First-principles data

When MoSi15C16 (space group I-43m) is calculated with r²SCAN, the shear elastic modulus is 180 GPa and the Young modulus is 425 GPa.
When AgYTe2 (space group P-42_1m) is calculated with r²SCAN+rVV10, the shear elastic modulus is 23 GPa and the Young modulus is 59 GPa.
When Ca2PtIrO6 (space group P21/c) is calculated with r²SCAN, the shear elastic modulus is 69 GPa and the Young modulus is 183 GPa.
When Sc2GeS (space group R-3m) is calculated with r²SCAN, the shear elastic modulus is 52 GPa and the Young modulus is 129 GPa.
We ran r²SCAN+rVV10 on Mg2SnSe4 (space group I-4) and found that its shear elastic modulus is 16 GPa and its Young modulus is 41 GPa.
We ran r²SCAN on Pd2CaAs2 (space group I4/mmm) and found that its shear elastic modulus is 30 GPa and its Young modulus is 82 GPa.
When PdCa3As2 (space group Pnma) is calculated with r²SCAN+rVV10, the shear elastic modulus is 32 GPa and the Young modulus is 80 GPa.
When V4LiO10 (space group P-1) is calculated with r²SCAN+U, the shear elastic modulus is 30 GPa and the Young modulus is 76 GPa.
When Co5ZnSr12Si12O42 (space group P1) is calculated with r²SCAN+U, the shear elastic modulus is 44 GPa and the Young modulus is 114 GPa.
We ran r²SCAN+rVV10 on Al3Cu2Sr (space group Cmcm) and found that its shear elastic modulus is 55 GPa and its Young modulus is 135 GPa.
When GaCuTeS (space group I2_12_12_1) is calculated with r²SCAN, the shear elastic modulus is 31 GPa and the Young modulus is 81 GPa.
When barium zinc diphosphate (space group P-1) is calculated with r²SCAN, the shear elastic modulus is 33 GPa and the Young modulus is 83 GPa.
We ran r²SCAN on YGe3 (space group Pm-3m) and found that its shear elastic modulus is 29 GPa and its Young modulus is 78 GPa.
We ran r²SCAN on TaScC2 (space group R-3m) and found that its shear elastic modulus is 189 GPa and its Young modulus is 450 GPa.
We ran r²SCAN on MoW31 (space group Fm-3m) and found that its shear elastic modulus is 160 GPa and its Young modulus is 412 GPa.
We ran r²SCAN+rVV10 on Mg2Cs3Cl7 (space group I4/mmm) and found that its shear elastic modulus is 10 GPa and its Young modulus is 28 GPa.